Computed values

1. orthorhombic CsRbGa2As2O7 [Imm2, #44]: r2SCAN meta-GGA mean electron effective mass 1.20 electron masses